DFT results

Crystal & Case & Method & Remark & Result \\
\hline
clean (110) surface of InP & reaction SiH4(g) → SiH3* + H* (dissociative adsorption; SiH3 goes to the P atom and H to the In atom) at two top atoms that face each other across a trough (bare In and bare P), 1.47 nm² cell & r2SCAN+rVV10 & - & outward dipole moment of the cell at the transition state relative to the unreacted surface 0.04 e Å; change in the supercell dipole normal to the surface (positive outward), products adsorbed vs. before the step 0.04 e Å \\
Si0.5Ge0.5(100)-(2×1), with one H on each dimer atom & etch step (*Ge)(*GeH)(*Si)Si(OH) + H2O(g) + H2O(g) → (*Ge)(*Si)Si(OH)2 + *GeH2 + H2O(g) (H2O breaking the Si-Ge dimer bond, with a second H2O as the proton's relay), at the Si that starts bonded to O at 1.66, Si at 2.36, Ge at 2.40 and Ge at 2.46 Å, whose 2.46 Å bond breaks, 1.22 nm² cell & r2SCAN+rVV10 & one random arrangement of the alloy; the saddle may be that of another motion & outward dipole moment of the cell at the TS relative to the unreacted surface 0.25 e Å; partial atomic charge (Hirshfeld) of the reacting Si in the transition structure 0.29 e; partial atomic charge (Hirshfeld) of the reacting Ge in the transition structure -0.09 e \\
β phase of the c(4×4) reconstruction of clean AlAs(001) & reaction As4(g) → As4* (adsorption of a growth species), 1.28 nm² cell & r2SCAN+rVV10 & - & change in the cell's outward dipole (with the molecule adsorbed, from the slab before adsorption) 0.01 e Å \\
β-Si$_{3}$N$_{4}$(0001) slab capped with 6.0 OH/nm² and 6.0 NH/nm² & etch step (*N)Si(OH)3 + H2O(g) → *NH + Si(OH)4(g) (H2O breaking the last Si-N back bond; once the site has reacted with 2 H2O), 1.50 nm² cell & r2SCAN+rVV10 & the reference surface relaxed to a lower form; the surface is metastable, as it has a lower form & outward dipole moment of the cell at the TS relative to the unreacted surface 0.06 e Å; change in outward dipole moment per cell after the reaction step and removal of any gaseous product, relative to the surface before the step 0.03 e Å \\
α-cristobalite SiO2(101) with 4.9 NH2 per nm² & etch step (*O)3SiF + HCl(g) → (*O)2SiClF + *OH (HCl breaking the Si-O back bond), 1.63 nm² cell & r2SCAN+rVV10 & the surface is metastable, as it has a lower form & Δμ$_{⊥}$ per cell (initial surface → adsorbed products, outward positive) -0.29 e Å \\
bare (110) surface of InAs & etch step *In + *AsH2 + HF(g) → *In-F + AsH3(g) (HF turning AsH2 into AsH3; once the site has reacted with 2 HF), 1.57 nm² cell & r2SCAN+rVV10 & the saddle covers only a later part of the step & outward dipole moment of the cell at the TS relative to the unreacted surface 0.11 e Å \\
Si(111), with one Br on each top Si atom & etch step (*Si)3SiBr + HF(g) → (*Si)2SiBrF + *SiH (HF breaking the Si-Si back bond), 1.15 nm² cell & r2SCAN+rVV10 & other bonds change too; the product probably lies well above its usual form & Δμ$_{⊥}$ per cell (initial surface → adsorbed products, outward positive) 0.04 e Å \\
bare surface of amorphous InGaZnO$_{4}$ & reaction SiH(NMe2)3 → SiH(NMe2)2* + NMe2* (dissociative adsorption), 1.16 nm² cell & r2SCAN+rVV10 & one patch of a glass that a learned potential made & change in the supercell dipole normal to the surface (positive outward), products adsorbed vs. before the step 0.85 e Å \\
Ge(100)-(2×1):F with one F per dimer atom & etch step (*Ge)2(*GeF)GeF + H2O(g) + H2O(g) → (*Ge)2(*GeF)Ge(OH) + HF(g) + H2O(g) (H2O replacing F, with a second H2O as the proton's relay), 1.28 nm² cell & r2SCAN+rVV10 & - & change in outward dipole moment per cell after the reaction step and removal of any gaseous product, relative to the surface before the step 0.27 e Å \\
fully H-terminated diamond(111) (1 ML, one H per top-layer C) & etch step (*C)2CH2 → the surface without it + CH2(g) (CH2 leaving; once the site has reacted with 1 H2), 0.88 nm² cell & r2SCAN+rVV10 & - & outward dipole moment of the cell at the TS relative to the unreacted surface -0.21 e Å; change in outward dipole moment per cell after the reaction step and removal of any gaseous product, relative to the surface before the step -0.02 e Å \\
chlorinated α-Al$_{2}$O$_{3}$(0001) with 5.1 terminal Cl and 5.1 bridging OH per nm² & reaction O-H* + AlMe3 → O-AlMe2* + CH4 (first ligand exchange), 1.37 nm² cell & r2SCAN+rVV10 & - & change in outward dipole moment per cell from the pre-reaction to the post-reaction surface (any gaseous product removed) 0.24 e Å \\
clean w-ZnO(10$\bar{1}$0) & etch step CH2F2(g) → CH2F (on 1 O and 1 Zn) + F (on 1 Zn), with the surface's Zn-O formed, and Zn-O parted (CH2F2 breaking its C-F bond), 1.34 nm² cell & r2SCAN+rVV10 & - & Δμ$_{⊥}$ per cell (initial surface → adsorbed products, outward positive) -0.22 e Å \\